Calculated properties

DFT-r2SCAN gives CaZn2Ga2 in I4/mmm an absorptive part ε_2 of the interband dielectric function averaged from 800 to 2500 nm of 15.
DFT-r2SCAN predicts that CaCuScS3 in Cmcm (remark: elastically unstable) has a 44 component of the elastic stiffness tensor in Voigt notation of -5.2 GPa, a 55 component of the elastic stiffness tensor in Voigt notation of 41.5 GPa and a 66 component of the elastic stiffness tensor in Voigt notation of 48.7 GPa.
r2SCAN+rVV10 gives RuBi4I2 in I4/m an energy above the convex hull of 0.0 meV/atom, a cohesive energy of 3.05 eV/atom, a calculated density of 8.25 g/cm^3 and a spin-orbit-corrected formation energy per atom of -0.172 eV/atom.
DFT-r2SCAN gives Pb6(BAs4O16)(AsO4) in P-4 a calculated direct band gap of 3.73 eV and a calculated band-gap energy (incl. SOC) of 3.41 eV.